Simulation summary

1. gas-phase reaction Ru(EtCp)(dmpd) + C6H5OH → Ru(OC6H5)(dmpd) + EtCpH, second reactant: a molecular model of a phenolic hydroxyl; surface modeled: an oxidised carbon mask, or a resist; EtCpH: 1-ethylcyclopentadiene, dmpd: 2,4-dimethylpentadienyl: ωB97X-D3(BJ) length of the first reactant's ruthenium–carbon bond undergoing reaction 2.18 angstrom, Ru–C Mayer bond order in the first reactant (reacting bond) 2.23, first reactant's Hirshfeld charge on ruthenium 0.34 e, H–O interatomic distance for the bond undergoing reaction in the second reactant 0.96 angstrom, Mayer bond order of the reacting H-O bond in the second reactant 0.96
2. gaseous Ru(dmp)2, dmp: 3-dimethylaminopropyl: PBE0-D3(BJ) interatomic distance between the central ruthenium atom and the carbon atom of the ligand 1.993 angstrom, interatomic distance between the central ruthenium atom and the nitrogen atom of the ligand 2.173 angstrom, IAO atomic charge at the Ru center 0.25 e, Q_Bader of the central Ru 0.51 e